Simulation summary

Within r²SCAN+rVV10, Cs2PtI2Cl4 (I4/mmm) is found to have a theoretical band gap of 0.31 eV.
Within HSE06 hybrid DFT, TlAg2IrCl6 (R-3) is found to have a theoretical band gap of 3.18 eV.
Within r2SCAN meta-GGA, trigonal MnFe₄Zn (P3̄m1, #164) is found to have a theoretical band gap of 0.00 eV.
monoclinic CoNi₃Rh (C2/c, #15) was studied in r2SCAN meta-GGA, where its theoretical band gap equals 0.00 eV.
Within r2SCAN meta-GGA, Sr4Ta3O10 (I4/mmm) is found to have a theoretical band gap of 0.00 eV.
Within HSE06 hybrid DFT, monoclinic NaCoF₄ (P2₁/c, #14) is found to have a theoretical band gap of 4.43 eV.
Within HSE06 hybrid DFT, monoclinic CrV₂O₆ (C2/m, #12) is found to have a theoretical band gap of 0.00 eV.
Within HSE06 hybrid DFT, monoclinic CeNd₂PmN₄ (P2/m, #10) (remark: 4f levels left out) is found to have a theoretical band gap of 0.00 eV.
monoclinic ordered Rb₀.₅K₁.₅AgBi (Pm, #6) was studied in r²SCAN+rVV10, where its theoretical band gap equals 1.18 eV.
monoclinic Zr₃Rh₂Si₄ (C2/m, #12) was studied in r2SCAN meta-GGA, where its theoretical band gap equals 0.00 eV.
Within r²SCAN+rVV10, monoclinic CsLiGaI₃ (P2₁/m, #11) is found to have a theoretical band gap of 3.16 eV.
Within HSE06 hybrid DFT, monoclinic C₄H₅N₅O₂ (P2₁/c, #14) is found to have a theoretical band gap of 5.21 eV.
trigonal K₂IrAgH₆ (P3̄m1, #164) was studied in HSE06 hybrid DFT, where its theoretical band gap equals 3.82 eV.
Within HSE06 hybrid DFT, monoclinic NdY₂In₃Se₆ (C2/m, #12) (remark: 4f levels left out) is found to have a theoretical band gap of 1.10 eV.
orthorhombic KSmF₄ (Pnma, #62) was studied in HSE06 hybrid DFT (remark: 4f levels left out), where its theoretical band gap equals 9.54 eV.
Within r2SCAN meta-GGA, hexagonal Tb₁₂Re₅C₁₅ (P6̄2m, #189) (remark: 4f levels left out) is found to have a theoretical band gap of 0.00 eV.